Computed values

karrooite (Ti2MgO5) [Cmcm] / WC / calculated minimum vertical band gap: 2.815 eV; vs experiment: band gap 3.6 eV (298 K)